r²SCAN gives S incorporated on the O sublattice (S_{O}) in alpha-quartz SiO2 (space group P3221) (ground-state configuration in each charge state) (remark: not checked against measurements) an ε(0/+) − Ev of 0.79 eV, a pressure coefficient of ε(+1/0) − EV of 48 meV/GPa and a pressure dependence of the (+1/0) level depth below EC, d(EC − ET)/dP of 45 meV/GPa.